DFT-HSE06 predicts that Mg incorporated on the Al sublattice adjacent to Si incorporated on the Al sublattice in AlN (charge +1, spin 1/2, about C1 symmetry, nucleus: Al with 4 N at 1.89 to 1.90 Å, 2.87 Å from the atom with the most spin) (remark: the sign means little, as η is near 1) has a ²⁷Al CQ of 1.06 MHz and an EFG asymmetry parameter η of 0.99.
PBEsol on HSE06 geometries gives Mo incorporated on the Al sublattice in alpha-Al2O3 (space group No. 167) (charge -1, spin 1, about C3 symmetry, nucleus: Al with 6 O at 1.80 to 1.99 Å, 3.49 Å from the atom with the most spin, mean of 3 alike) a ²⁷Al CQ of -4.40 MHz and a ∫(ρ↑ − ρ↓) dV over the atom's Voronoi cell of 0.004 electrons.